Calculated properties

1. SiO2 (amorphous, surface OH: 4.1 nm⁻²), band of the scissor of CH2 bonded to C and O (mixed with the antisymmetric deformation of CH3 bonded to C; one mode per cell) at the reacting site after the step O-H* + SiMe3(OEt) → O-SiMe2(OEt)* + CH4, lateral cell size 1.5 nm²: r2SCAN+rVV10 (remark: not checked against measurements; one small patch, and a learned potential made the glass; the product may have lower forms) IR intensity per cell with the field normal to the surface 0.5 km/mol